Calculated properties

Compound & Case & Method & Remark & Result \\
\hline
Ni-for-Al substitution at the NiAl(110)‖w-AlN(000$\bar{1}$) (N-terminated) coincidence interface & one antisite in an interface area of 0.93 nm², surface-cell ratio 8:11, relative rotation 12.4°, mismatch accommodated in AlN (3.7%, -2.7%) & r2SCAN & this method missed its lab check; an idealized interface, with no sites tried inside the AlN; the conductor would break within itself first & Rice-Wang change in the work of separation per antisite atom (negative if embrittling) (antisite atom on the NiAl fracture surface) 0.27 eV; change in the work of separation per area (antisite atom on the NiAl fracture surface) 0.05 J/m² \\
Si substituting for Co at the coincidence interface of Si-terminated CoSi2(111) with Ru(0001) & one antisite atom per 0.86 nm², matched at 7:13 surface cells, rotated by 5.2°, Ru strained by 2% and 2% & PBEsol & the same calculation in r2SCAN missed its lab check; an idealized interface, with no sites tried inside the Ru; the conductor would break within itself first & Rice-Wang change in the work of separation per antisite atom (negative if embrittling) (antisite atom on the Ru fracture surface) -0.22 eV \\